DFT results

A surface Si atom (bonded to 3 O, and to F of the adsorbate; 1.1 Å below the adsorbate-free surface's top heavy atom) beside reacted F2 (split into FHO (with OH from the slab, with no bond to the surface) and F (on Si)) on α-quartz SiO2(0001) with 9.7 geminal silanols per nm² (coverage 0.70 per nm²) was studied in PBEsol ΔSCF on r2SCAN+rVV10 geometries (remark: its lab check passed, but had no case like this; other products may be lower), where its Si 2p3/2 BE (vs. E_vac of the adsorbate-free surface, one-point calibration to experiment) equals 108.91 eV and its E_B(Si 2p3/2) − E_B(substrate Si 2p3/2) equals 0.48 eV. Within DFT-r2SCAN, WC [No. 187] (remark: not checked against measurements) is found to have a bulk Sharvin conductance per unit area in the [0001] direction at 300 K of 0.221 ×10¹⁵ S/m². An O atom (bonded to 2 In and 1 Zn; to 2 In and 2 Zn without the defect; 2.30 Å from the defect) at an O vacancy holding one H (charge +1; as H on metal; the missing O was bonded to 3 In and 1 Zn; nearest metals Zn at 2.0 Å, In at 2.1 Å, In at 2.2 Å, In at 2.7 Å and Zn at 2.8 Å) in amorphous In-Zn-O with In:Zn = 1:3 was studied in DFT-r2SCAN (remark: such values missed their lab check; a learned potential made the glass; the sign means little, as η is near 1), where its ¹⁷O C_Q equals 2.74 MHz and its EFG tensor asymmetry equals 0.91. Within scalar-relativistic ωB97M-V, an isolated pair of neutral La and Bi atoms (lowest electronic state found, relative to the separate atoms) (remark: not checked against measurements) is found to have a V(r = 0.9 Å) of 616.3 eV, a V(r = 1 Å) of 395.8 eV and a V(r = 1.1 Å) of 260.5 eV.